optPBE-vdW run on CsCl-type FeSi, Ag replacing Fe (Ag_Fe), with 3.7% silver (remark: doubtful) finished: density of electronic states g(E) within roughly 0.4 eV on either side of the Fermi level = 0.624 states/eV per atom
r2SCAN run on Mg12RhIn3 (space group P4/mmm, tetragonal), neutral Mg vacancy (V_Mg) (site 4 of 5), 32-atom supercell finished: density of electronic states g(E) within roughly 0.4 eV on either side of the Fermi level = 0.413 states/eV per atom
PBEsol run on MgScCo4B4 (space group P4/mmm, tetragonal), neutral antisite Co on the B sublattice (Co_B) (site 1 of 2), 40-atom supercell finished: density of electronic states g(E) within roughly 0.4 eV on either side of the Fermi level = 0.535 states/eV per atom
PBEsol+D3(BJ) run on Cu2GeS3 (space group Imm2, orthorhombic), Na replacing Cu (Na_Cu), with 25% sodium finished: density of electronic states g(E) within roughly 0.4 eV on either side of the Fermi level = 0.135 states/eV per atom
HSE06 run on SrAg8Ga4 (space group P-1, triclinic), Cu replacing Ag (Cu_Ag) (10-fold site), 1 out of 16 finished: density of electronic states g(E) within roughly 0.4 eV on either side of the Fermi level = 0.261 states/eV per atom
BLYP run on Hf3Ru2Ir (space group P4/mmm) finished: density of electronic states g(E) within roughly 0.4 eV on either side of the Fermi level = 0.600 states/eV per atom
HSE06 run on SrPdRuGe2 (space group I-4m2, tetragonal), neutral Ge vacancy (V_Ge), 25-atom supercell finished: density of electronic states g(E) within roughly 0.4 eV on either side of the Fermi level = 0.351 states/eV per atom
PBEsol run on Pd8As2P (space group P-1, triclinic), neutral As vacancy (V_As), 33-atom supercell finished: density of electronic states g(E) within roughly 0.4 eV on either side of the Fermi level = 0.430 states/eV per atom
SCAN+rVV10 run on Hf10VSnSb4 (space group C2, monoclinic), W replacing Hf (W_Hf) (6-fold site), 1 out of 20 finished: density of electronic states g(E) within roughly 0.4 eV on either side of the Fermi level = 0.734 states/eV per atom
r2SCAN run on fluorite-type PtSn2, Ge replacing Pt (Ge_Pt), 1 out of 8 (remark: doubtful) finished: density of electronic states g(E) within roughly 0.4 eV on either side of the Fermi level = 0.420 states/eV per atom
r²SCAN+SOC run on SrCuP (space group P-6m2, hexagonal), Rb replacing Sr (Rb_Sr), 1 out of 8 finished: density of electronic states g(E) within roughly 0.4 eV on either side of the Fermi level = 0.162 states/eV per atom
OFR2 run on Cu3Au-type TiPt3, Cd replacing Ti (Cd_Ti), 1 out of 8 (remark: doubtful) finished: density of electronic states g(E) within roughly 0.4 eV on either side of the Fermi level = 0.429 states/eV per atom